Calculated properties

We ran LDA on a (112̄0)-oriented surface of CuGeAsSe (space group R3m, #160) (7.9 Å thick) and found that its ionization energy is 5.2 eV.
When the (100) surface of GdAlO3 perovskite (space group Pnma) (8.0 Å film) is calculated with PBEsol, the ionization energy is 6.2 eV.
We ran HSEsol on a film, in (0001) orientation, of gadolinium oxide (Gd₂O₃) (~12 Å thick) and found that its ionization energy is 7.1 eV.
When a (112̄0)-oriented surface of ZnBeMgTe₃ (space group P3m1, #156) (10.6 Å thick) is calculated with LDA, the ionization energy is 5.6 eV.
We ran rVV10 on a two-dimensional (2D) nanosheet of AlGaSeS (space group P3m1, #156) (1L) (remark: doubtful) and found that its ionization energy is 5.6 eV.
When the neutral V(Cl) defect in a sheet of aluminum oxychloride (AlOCl) (supercell of 24 atoms) is calculated with HISS (remark: doubtful), the ionization energy is 6.8 eV.
When the (100) surface of Rb5Cl4I (space group C2/m) (20.5 Å film) is calculated with HSE06, the ionization energy is 4.9 eV.
We ran PBEsol+D3(BJ) on the (11-20) surface of Al4P2AsSb (space group P3m1) (4.0 Å film) and found that its ionization energy is 5.6 eV.
We ran HSE06 on the (111) surface of UN2 (space group Fm-3m) (15.1 Å film) and found that its ionization energy is 5.9 eV.
When a (112̄0)-oriented surface of ordered Rb₂Se₀.₅Te₀.₅ (space group R3̄m, #166) (8.7 Å thick) is calculated with N12-SX, the ionization energy is 3.7 eV.
When a (112̄0)-oriented surface of Pb₃MgS₂Se₂ (space group R3m, #160) (4.1 Å thick) is calculated with r2SCAN, the ionization energy is 5.3 eV.
When a (010)-oriented surface of VWO₄ (space group Pbcn, #60) (11.0 Å thick) is calculated with HSE06 (remark: not the ground state), the ionization energy is 5.8 eV.
When a (112̄0)-oriented surface of AuSrAs (space group P6̄m2, #187) (8.9 Å thick) is calculated with optPBE-vdW, the ionization energy is 3.9 eV.
We ran PBEsol on a (110)-oriented surface of SrSbO₂Cl (space group P2₁/m, #11) (10.5 Å thick) and found that its ionization energy is 6.0 eV.
We ran HISS on a two-dimensional (2D) nanosheet of La₂GeI₂ (space group R3̄m, #166) (3 monolayers) and found that its ionization energy is 5.3 eV.
We ran HISS on a (112̄0)-oriented surface of Bi₂CaO₆ (space group P3̄1m, #162) (8.3 Å thick) and found that its ionization energy is 9.0 eV.
We ran vdW-DF-cx on a two-dimensional (2D) nanosheet of diindium pentatelluride(II) (3 monolayers) and found that its ionization energy is 5.1 eV.
We ran PBEsol on a (112̄0)-oriented surface of AuAgCa₂As₂ (space group P6̄m2, #187) (4.4 Å thick) and found that its ionization energy is 4.0 eV.
When a (100)-oriented surface of CoBaTe₂O₈ (space group C2/m, #12) (8.5 Å thick) is calculated with PBEsol, the ionization energy is 5.5 eV.
When a (110)-oriented surface of CuGe₃As₄ (space group Pmn2₁, #31) (10.4 Å thick) is calculated with r2SCAN, the ionization energy is 4.8 eV.
We ran HSE12 on a (112̄0)-oriented surface of ordered MgSe₀.₅Te₀.₅ (space group R3m, #160) (15.3 Å thick) and found that its ionization energy is 6.4 eV.
We ran HSE06 on a (100)-oriented surface of aluminum antimonide (AlSb) (space group P4₂/mnm, #136) (11.2 Å thick) and found that its ionization energy is 5.3 eV. Measurements on AlSb (F-43m) find an ionisation energy of 5.2 eV.
We ran LDA on a (110)-oriented surface of c-boron arsenide (11.8 Å thick) and found that its ionization energy is 5.4 eV.
We ran PBEsol on a (100)-oriented surface of plutonium oxyfluoride (PuOF) (space group P4/nmm, #129) (3.9 Å thick) and found that its ionization energy is 2.7 eV.
We ran LDA on a two-dimensional (2D) nanosheet of Bi₂SSe₂ (space group R3m, #160) (3 monolayers) (remark: doubtful) and found that its ionization energy is 6.4 eV.
When the (001) surface of Rb2MoO2S2 (space group C2/c) (8.4 Å film) is calculated with optB88-vdW, the ionization energy is 5.9 eV.
We ran r2SCAN on a two-dimensional (2D) nanosheet of PbCa₂I₆ (space group P3̄1m, #162) (3 monolayers) and found that its ionization energy is 6.7 eV.
We ran HSE06 on the (001) surface of InNbO4 (space group P2/c) (5.1 Å film) and found that its ionization energy is 8.0 eV.
We ran PBEsol on a film, in (001) orientation, of TiNa₂O₃ (t ≈ 8 Å, outermost Na atoms replaced with Ag) and found that its ionization energy is 6.2 eV.
When a sheet of Sc2BiSbTe6 (space group Pm) (1 layer) is calculated with HSEsol (remark: doubtful), the ionization energy is 5.0 eV.
We ran LDA on a (112̄0)-oriented surface of Cd₃Mg₂S₄Se (space group R3m, #160) (6.2 Å thick) and found that its ionization energy is 5.9 eV.
We ran HLE16 on a two-dimensional (2D) nanosheet of GaHgTeI (remark: doubtful) and found that its ionization energy is 6.7 eV.